DFT results

compound & space group & case & functional & distance between P and its closest neighboring atom at the core, charge +1 [Å] & Löwdin atomic charge of P at the dislocation core (defect charge state +1) [e] & core-centre distance of the minimum-energy site, charge +1 [Å] & excess Voronoi cell volume in the defect-free core at its preferred segregation site (charge state +1) [%] \\
\hline
silicon carbide & P63mc & substitutional P on the Si site at the C core of the vacancy Frank partial, 4H polytype, Burgers vector 1/4[0001], line along ⟨11-20⟩, fault plane (0001), lowest core structure found, one defect per 12.3 Å of line & r2SCAN & 1.72 & 1.34 & 2.3 & -10.8 \\